First-principles data

When Rb<sub>2</sub>CuF<sub>4</sub> (#64) is calculated with DFT-r2SCAN, the density ρ is 4.32 g/cm³, the energy above the convex hull of competing phases is -28 meV/atom and the cohesion energy is 3.82 eV atom⁻¹.

When Sr3CaV4O12 (I4/mmm) is calculated with DFT-r2SCAN, the density ρ is 5.20 g/cm³, the energy above the convex hull of competing phases is 11 meV/atom, the cohesion energy is 6.04 eV atom⁻¹ and the density of states at the Fermi level is 0.30 per eV per atom.

When La2MnPdO6 (R-3) is calculated with r2SCAN+U, the density ρ is 7.09 g/cm³.

We ran DFT-r2SCAN on V<sub>3</sub>ClF<sub>5</sub> (#65) and found that its density ρ is 3.84 g/cm³, its energy above the convex hull of competing phases is 24 meV/atom and its cohesion energy is 4.99 eV atom⁻¹.